First-principles data

compound & space group & case & functional & remark & result \\
\hline
Ga5AlP5As & P3m1 & neutral As-on-Ga antisite (site 3 of 5), 48-atom cell & HSE06 hybrid DFT & - & theoretical largest energy gap near the Fermi level 0.497 eV; theoretical ε(lowest unoccupied) − ε(highest occupied) 0.497 eV \\
Mn3Ga4 & R-3m & (10-11) surface, 3.5 Å film & r2SCAN meta-GGA & - & vacuum work function 4.1 eV \\
K4Na2AsBi & P-6m2 & Sn substituting for Bi, 1 in 4 & mBEEF & doubtful: it includes the strain energy of another functional's geometry & substitution energy 1.4 eV \\
magnesium heptaboride (MgB7) & C2/m, No. 12 & point defect Te(Mg) (12-fold site), 1 in every 8 substituted & r2SCAN meta-GGA & - & unit-cell edge length a 10.11 angstrom; unit-cell edge length b 10.59 angstrom; lattice parameter c 5.997 angstrom; mean dopant–neighbour distance over the 12 closest atoms 2.417 angstrom; ΔV_atom/V_atom 2.747 % \\
Cd2BiAsO6 & Cmc21, No. 36 & neutral point defect Bi(Cd), 40-atom host supercell, chemical potentials taken from the elemental phases & SevenNet-0 (machine-learned potential) & - & defect formation enthalpy ΔHf -0.1 eV \\
WZnAl2 & I-4m2, No. 119 & - & r2SCAN+D3(BJ) & - & density of states within about 0.2 eV of the Fermi energy 0.122 states/eV per atom \\
Ag2Zn8Ga & C2/m, No. 12 & - & r2SCAN meta-GGA & - & unit-cell edge length a 13.71 angstrom; unit-cell edge length b 3.796 angstrom; lattice parameter c 6.533 angstrom; crystallographic density Dx 8.049 g/cm^3; average nearest-neighbor distance ⟨dNN⟩ 2.617 angstrom; conventional unit cell angle β 101.2 deg \\
BaCd & - & (110)-oriented film, about 9 Å thick, with calcium in place of the outermost barium & r2SCAN meta-GGA & - & density of states within about 0.2 eV of the Fermi energy 0.789 states/eV per atom \\
TaRhCoZn & F-43m & neutral Zn vacancy, 32-atom cell, from the pure elements & DFT (PBEsol) & - & defect formation enthalpy ΔHf 2.0 eV \\
Ba2Rh3IrSn4 & P-4m2, No. 115 & neutral point defect V(Rh) (4-fold site), 30-atom host supercell, chemical potentials taken from the elemental phases & rev-vdW-DF2 & doubtful: it includes the strain energy of another functional's geometry & defect formation enthalpy ΔHf 0.1 eV \\
ZnReF6(11-20) & R-3, No. 148 & 10.3 Å thin film & DFT (PBEsol) & - & electron affinity 5.2 eV \\
ordered Mg0.25Cd0.25Zn0.25Hg0.25S & I-4, No. 82 & - & r2SCAN0 & - & mixing energy relative to MgCdHg2S4 and MgCdZn2S4 in the I-42m structure -4.056 meV per atom \\